Computed values

gas-phase abstraction Ru(CH2CHCH2)2(cod) + H → Ru(cyclo[CH2CH2CHCHCH2CHCHCH])(CH2CHCH2)2 + H2, cod: 1,5-cyclooctadiene; transition-state theory with Eckart tunneling on r2SCAN-D4//ωB97X-D3(BJ) (remark: not checked against measurements); log10(k∞/cm³ molecule⁻¹ s⁻¹) at 100 °C: -9.0; log10(k∞/cm³ molecule⁻¹ s⁻¹) at 200 °C: -9.2; log10(k∞/cm³ molecule⁻¹ s⁻¹) at 300 °C: -9.3; log10(k∞/cm³ molecule⁻¹ s⁻¹) at 400 °C: -9.4
homogeneous gas-phase step Al(N(CH3)2)3 + NH2 ⟶ NH3 + Al(CH3NCH2)(N(CH3)2)2; transition-state theory with Eckart tunneling on PBE0-D3(BJ)//ωB97X-D3(BJ) (remark: in ωB97M-V at 300 °C it's limited by collisions, so only an upper bound; overstated, as the saddle lies below the reactants); log10(k∞/cm³ molecule⁻¹ s⁻¹) at 100 °C: -9.2; log10(k∞/cm³ molecule⁻¹ s⁻¹) at 200 °C: -9.2; log10(k∞/cm³ molecule⁻¹ s⁻¹) at 300 °C: -9.1; log10(k∞/cm³ molecule⁻¹ s⁻¹) at 400 °C: -9.1
surface reaction TiCl4(ad) → TiCl3(ad) + Cl(ad) on the Si termination of C54-TiSi2(111) in the presence of 5.9 preadsorbed I atoms per nm², simulation cell of 1.36 nm² in the surface plane; optB88-vdW//rev-vdW-DF2 (remark: the same calculation in rev-vdW-DF2 missed its lab check on clean surfaces' barriers; the layer has a lower arrangement that the search missed; any barrier to entering the layer is left out; only an estimate, as no saddle converged); transition-state energy relative to the gas-phase reactant: -0.09 eV
gaseous FeH2(CO), name: carbonyldihydridoiron; G0W0@ωB97X-D3(BJ)//ωB97X-D3(BJ) (remark: not checked against measurements; a ground state's spin is unsure); binding energy of occupied level 13 counted down from the HOMO, degenerate levels counted once: 18.0 eV; binding energy of occupied level 14 counted down from the HOMO, degenerate levels counted once: 20.9 eV; binding energy of occupied level 15 counted down from the HOMO, degenerate levels counted once: 37.2 eV
amorphous InGaZnO4 (cooled at 3 K/ps), Zn atom (bonded to 4 O; 3.16 Å from the defect) at an O vacancy with one H 4.4 Å away (charge +1; as H on metal; the missing O was bonded to 2 Ga and 1 Zn; the metals nearest to the vacant site are Ga at 1.8 Å, Ga at 2.0 Å, Zn at 2.7 Å, Zn at 2.9 Å and Zn at 3.2 Å); DFT (r2SCAN) (remark: not checked against measurements; a learned potential made the glass; without the cell's charged background, about 0.2 eV higher per unit of positive charge; with the core hole its sign may differ); initial-state chemical shift of the Zn 1s binding energy from its mean in the defect-free film: 0.01 eV; ΔEB(Zn 1s, initial state) with respect to the same site in the defect-free cell: 0.02 eV
reaction Ru(cyclo[CCHCHCHCH])(Cp)* → Ru(Cp)* + cyclo[CCHCHCHCH]* on Al/Ru-terminated RuAl(110); harmonic transition-state theory on RPBE//rev-vdW-DF2 (remark: the barrier may be too low, as DFT didn't follow the whole path); log10 kb (s⁻¹ per site, unit coverages) at 300 °C: 5.8
complexation of [Mg(H2O)6]²⁺ by C10H12N2O8⁴⁻ in aqueous solution, forming [Mg(C10H12N2O8)(H2O)]²⁻ and releasing 5 H2O, ligand, in any protonation state: ethylenediaminetetraacetate; PBE0-D3(BJ)/SMD//B3LYP-D4 with no outer waters (remark: the same calculation in ωB97M-V/SMD missed its lab check; the method's mean absolute error on like measurements is 10.0 log units); log₁₀ K_bind (25 °C): 35.5
Ge-I, F_i–Vac_Ge, at the measured lattice, charge 0, spin 1/2, about Cs symmetry, nucleus: Ge with 3 Ge at 2.43 to 2.46 Å and 1 F at 2.80 Å, with the most spin; DD-PBE0 on HSE06 geometries (remark: sensitive to the k-mesh; the isotropic part lacks core polarization); a_iso(⁷³Ge): -167 MHz; ⁷³Ge anisotropic hf coupling A_aniso (A∥ = A_iso + 2A_aniso): -20.1 MHz
N on O's site in amorphous Ga-Zn oxide (Ga:Zn = 1:1), at an O site originally bonded to Ga at 1.86 Å, Ga at 1.87 Å, Zn at 1.93 Å; hybrid DFT (HSE06) (remark: a learned potential made the glass; not checked against measurements, and a related check on crystals missed; a single hole may be bound too weakly; one site in one model); effective electron–electron correlation energy U: 0.78 eV
antiparallel bilayer of CdI2-type ZnBr2 on SnS2 with its upper layer shifted 1/6 of the cell's long diagonal from AbC CbA stacking, ABC notation read from the bottom, anion planes capitalized, common strained lattice, AbC AcB reached at 1/3; r2SCAN+rVV10 (remark: not checked against measurements); stacking energy ΔE_stack relative to the AbC AcB registry: 38.41 meV per unit cell; vertical separation between the closest atomic planes of neighboring layers: 3.558 Å; electrostatic potential step Δφ across the slab (vacuum above minus below): 43.4 mV
thermal Rh ALD on Rh(211) (Rh(hfac)(CO)2/purge/H2O/purge), doses: 10 Pa for 2 s then 100 Pa for 10 s, with 5 s purges, hfac: hexafluoroacetylacetonate; a mean-field microkinetic model on optB88-vdW//rev-vdW-DF2 (worse than guessing on published processes) (remark: this model missed its lab check; every site acts as a step edge in the model; the precursor already loosens a ligand as it lands; the model has no sink for the precursor's carbon, so any that stays limits growth; no sign that the precursor is stable); top of the ALD temperature window over a 50 to 400 °C sweep: 400 °C
ZrSiO4 (amorphous), reaction Zr-O + NH3 → Zr-NH2 + H-O of one molecule with one Zr-O bond, at one 1.93 Å bond picked for a low transition state and for a low product, with the attacked Zr bonded to 7 O, and the leaving O to 2 Zr at an angle of 116° to the bond, with the molecule beside it, before it reacts; r2SCAN+rVV10 (remark: a learned potential made the glass; other bonds change too); QTAIM charge of the attacked Zr center: 2.62 e; Bader effective charge of the departing O atom: -1.18 e; Bader charge of the molecule-derived N: -1.30 e; Bader effective charge of the H atom that undergoes transfer: 0.48 e
Al(C2H5)2* dissociating to Al(C2H5)* + C2H5* on Al/Cu-terminated θ-CuAl2 (101); rev-vdW-DF2 (remark: this method puts whole depositions too far uphill); ΔE_rxn (species adsorbed separately): -0.14 eV
cristobalite-like GeSe2 (No. 122), Sc_Ge defect; r2SCAN+rVV10 with HSE06 band edges (remark: this method missed its lab check); highest stable defect charge state: 1 e; lower limit of the stable charge states: -1 e
monoclinic Ga2O3, S_O defect, 3-coordinated O site (2 octahedral Ga neighbours), q = +2, off-center S, phonon–free-carrier scattering excluded, averaged over directions; r2SCAN + T-matrix and Boltzmann transport (remark: this method missed its lab check on dopants that give free carriers; the defect's scattering is probably a little low); threshold defect concentration (10% decrease in lattice thermal conductivity κ_lat, 300 K): 3.5e+19 cm⁻³; threshold defect concentration (50% decrease in lattice thermal conductivity κ_lat, 300 K): 5.9e+20 cm⁻³
MgO (No. 225), Li_Mg defect, charge 0, spin 1/2, about C4v symmetry, nucleus: Mg with 6 O at 2.06 to 2.14 Å, 2.14 Å from the atom with the most spin, mean of 4 alike; r2SCAN on HSE06 geometries (remark: HSE06, which gave the structure, may spread the hole too far; the isotropic part lacks core polarization); isotropic HFCC of magnesium-25: 1.85 MHz; anisotropic ²⁵Mg hyperfine coupling constant b (A∥ = a + 2b): -0.07 MHz